crystal, symmetry, method, mixing enthalpy with respect to I41md HfSe and I41md HfTe [meV per atom]
ordered HfTe0.5Se0.5, Pc, N12-SX, 70.48